Calculated properties

AlN(10-10) with one OH adsorbed at each top-layer Al site and one H at each top-layer N site, C atom (bonded to 3 H and Al; one of 2 alike) of intact adsorbed AlMe2Cl, coverage 1.08 per nm² | r2SCAN ΔSCF on r2SCAN+rVV10 geometries (remark: its lab check passed, but had no case like this; the surface is metastable, as it has a lower form) | C 1s binding energy (referenced to the vacuum level of the adsorbate-free surface, calibrated to one measured line): 287.84 eV
hafnium diboride (space group P6/mmm, hexagonal), one F atom captured by the Hf monovacancy, F next to 6 B and 2 Hf, including the vacancy's formation, F taken from HF with release of H2, removed Hf referred to the pure element | PBEsol on rescaled r2SCAN geometries (remark: not checked against measurements) | E_sol (no ZPE): 7.97 eV | solution energy including r2SCAN zero-point energy: 7.91 eV
the aqueous cleavage of the Si-O bond of Si(GeH3)3-OH (a cluster model of SiGe) by F⁻, 3 further explicit waters, etchant at 1 mol/L, associative path | LC-ωPBE-D3(BJ)/SMD//B3LYP-D4 (remark: this method missed its lab check) | ΔG of the reactant complex vs. separated reactants (25 °C): 20.6 kJ/mol | relative Gibbs energy of TS1 (Si-F formation, 25 °C, separated reactants taken as zero): 59.0 kJ/mol | relative Gibbs energy of the intermediate adduct (25 °C, separated reactants taken as zero): 45.0 kJ/mol | Gibbs free energy ΔG at 25 °C of the second transition state, involving cleavage of the Si–O bond and 2 hydrogen transfers, referenced to infinitely separated reactants: 93.7 kJ/mol | ΔG of the product complex vs. separated reactants (25 °C): 86.4 kJ/mol
pristine Ru(0001), N atom (bonded to 2 C and Zr) of intact adsorbed ZrCp(NMe2)3, coverage 0.99 per nm² | r2SCAN ΔSCF on r2SCAN+rVV10 geometries (remark: not checked against measurements; partly dissociated, with a bond stretched by over 18%; the hole is probably overscreened in this small cell; a charge-transfer final state, so the main line may lie higher) | core-level N 1s binding-energy shift (relative to N bonded to 2 C and Zr in gaseous ZrCp(NMe2)3, a mean over 3 such atoms, after adding the adsorbate-free surface's work function): 0.28 eV | final-state (screening) part of the N 1s shift (relative to N bonded to 2 C and Zr in gaseous ZrCp(NMe2)3, a mean over 3 such atoms, after adding the adsorbate-free surface's work function): -1.57 eV
amorphous indium zinc oxide with an atomic In:Zn ratio of 2:1, In atom (bonded to 6 O; 2.73 Å from the defect) at interstitial H (charge -1; as a hydroxyl; nearest metals In at 2.4 Å, In at 2.7 Å, In at 2.7 Å, In at 3.3 Å and In at 3.4 Å) | LAK on r2SCAN geometries (remark: such values missed their lab check, which had only other elements; a learned potential made the glass; it may ionize in a larger cell; metals trap two of the electrons, and in HSE06 such forms are almost never as stable as charge +1; the sign means little, as η is near 1) | ¹¹⁵In nuclear quadrupole coupling constant (C_Q): -173 MHz
adsorbed Ti(CH3)Cl3 on the Al-terminated (110) surface of Al3Ti at a preadsorbed Al coverage of 17.1 atoms nm⁻², 1.4 nm² cell | rev-vdW-DF2 (remark: this method missed its lab check on clean surfaces) | E_ad (negative = bound): -0.47 eV
O dangling bond (backed by one Si) with added CH3 near the interface of SiO2 on the polar faces of 4H-SiC, 3.3 Å into the amorphous SiO2 from interface 1, the Si face, (0001), of 4H-SiC against SiO2 | HISS (remark: one site in one model; the site was built around H, so may be tight; a lower structure may be missing; not checked against measurements) | passivation reaction energy (negative if exothermic) exchanging atoms with graphite and H2 molecules (Fermi level at mid-gap of 4H-SiC): -2.00 eV | energy of passivation by CH4 with release of 1/2 H2 (exothermic if negative), Fermi level at mid-gap of 4H-SiC: -0.54 eV
the reaction Ru(C6H6)(chd)* → Ru(cyclo[CCHCHCHCHCH])(chd)* + H* on Al-terminated RuAl(100) precovered with 16.1 H per nm², 1.61 nm² cell, chd: 1,3-cyclohexadiene | harmonic transition-state theory on optB88-vdW//rev-vdW-DF2 (remark: the same calculation in rev-vdW-DF2 missed its lab check on clean surfaces' barriers; the barrier may be too high, as the path starts above the reactants' lowest state; may be too fast, as any rise to the separated fragments isn't counted) | log10 of the forward rate constant in s⁻¹ at 200 °C: 1.1 | log10 of the forward rate constant in s⁻¹ at 300 °C: 3.2 | log10 of the forward rate constant in s⁻¹ at 400 °C: 4.7